Computed values

bare amorphous InGaZnO4, N atom (in C10H30N5Ta; bonded to 2 C and Ta; one of 3 alike) of reacted Ta(NMe2)5 (split into C8H24N4Ta (on Ga and O) and C2H6N (on Ga)), coverage 0.86 per nm² | HSE06 ΔSCF on r²SCAN+rVV10 geometries (remark: not checked against measurements; one small patch, and a learned potential made the glass; other products may be lower) | core-level N 1s binding-energy shift (relative to N bonded to 2 C and Ta in gaseous Ta(NMe2)5, the mean over its unlike such atoms) 1.02 eV